{"formula": "monoclinic mercury zinc telluride (Hg3Zn5Te8)", "sg": "Cm, no. 8", "case": "Al dopant on a Zn site (site 3 of 4), 1 in every 10 substituted", "xc": "r²SCAN", "lattice constant a [Å]": 15.38, "b-axis length [Å]": 8.917, "unit cell dimension c [Å]": 7.756, "⟨d⟩ from the doped site to its 4 NNs [Å]": 2.648, "volumetric strain based on volume per atom [%]": 1.213}
{"formula": "tetragonal mercury barium copper oxide (HgBa2CuO4)", "sg": "P4/mmm, no. 123", "measured": "a = 3.878, c = 9.507 Å", "xc": "r²SCAN", "lattice constant a [Å]": 3.887, "unit cell dimension c [Å]": 9.658}
{"formula": "tetragonal Fe-Co-Pt compound FeCo5Pt6", "sg": "P4/mmm, no. 123", "case": "Mn dopant on a Co site (site 2 of 3), 20% Mn doping", "xc": "PBEsol", "lattice constant a [Å]": 2.680, "unit cell dimension c [Å]": 22.11, "⟨d⟩ from the doped site to its 12 NNs [Å]": 2.691, "volumetric strain based on volume per atom [%]": 1.640}
{"formula": "orthorhombic Ag-Cu-Pt compound Ag3Cu2Pt2", "sg": "Fmmm, no. 69", "xc": "r²SCAN", "lattice constant a [Å]": 4.026, "b-axis length [Å]": 4.027, "unit cell dimension c [Å]": 25.90, "crystal density [g cm⁻³]": 13.30, "average nearest-neighbor distance ⟨dNN⟩ [Å]": 2.666, "average distance from Cu to its 8 nearest neighbors [Å]": 2.531}
{"formula": "triclinic gadolinium vanadium oxide (Gd2V2O7)", "sg": "P-1, no. 2", "xc": "PBEsol", "remark": "not the ground state", "lattice constant a [Å]": 6.698, "b-axis length [Å]": 6.794, "unit cell dimension c [Å]": 6.885}
{"formula": "Ag14GaGe", "sg": "Amm2", "xc": "r²SCAN", "lattice constant a [Å]": 9.393, "b-axis length [Å]": 5.890, "unit cell dimension c [Å]": 9.984}
{"formula": "rhombohedral Ti-V-Fe compound Ti2V3Fe", "sg": "R-3m, no. 166", "case": "Nb dopant on a Ti site, 25% Nb doping", "xc": "r²SCAN", "lattice constant a [Å]": 5.019, "unit cell dimension c [Å]": 11.65, "⟨d⟩ from the doped site to its 16 NNs [Å]": 2.931, "volumetric strain based on volume per atom [%]": 0.748}
{"formula": "tetragonal Ta-V-Pt compound TaVPt6", "sg": "P4/mmm, no. 123", "case": "Nb dopant on a vanadium site, 1 in every 4 substituted", "xc": "r²SCAN", "lattice constant a [Å]": 3.954, "unit cell dimension c [Å]": 7.895, "⟨d⟩ from the doped site to its 12 NNs [Å]": 2.792, "volumetric strain based on volume per atom [%]": 0.645}
{"formula": "rhombohedral double perovskite Ba2BiTaO6", "case": "Na dopant on a Ta site, 1 in every 4 substituted", "xc": "r²SCAN", "lattice constant a [Å]": 6.034, "unit cell dimension c [Å]": 14.71, "⟨d⟩ from the doped site to its 6 NNs [Å]": 2.209, "volumetric strain based on volume per atom [%]": -2.003}
{"formula": "triclinic HfPt2Se4Te2", "sg": "P1, no. 1", "xc": "rev-vdW-DF2", "lattice constant a [Å]": 3.817, "b-axis length [Å]": 5.967, "unit cell dimension c [Å]": 9.748, "crystal density [g cm⁻³]": 8.693, "average nearest-neighbor distance ⟨dNN⟩ [Å]": 2.596, "average distance from Te to its 3 nearest neighbors [Å]": 2.754}
{"formula": "trigonal tin platinum selenide (SnPtSe4)", "sg": "P-3m1, no. 164", "xc": "rVV10", "lattice constant a [Å]": 3.878, "unit cell dimension c [Å]": 22.30}
{"formula": "BaTeSe2", "sg": "P4mm", "case": "K substituting for Ba, 1 in 8", "xc": "r²SCAN", "lattice constant a [Å]": 5.399, "unit cell dimension c [Å]": 4.350, "⟨d⟩ from the doped site to its 8 NNs [Å]": 3.515, "volumetric strain based on volume per atom [%]": -0.552}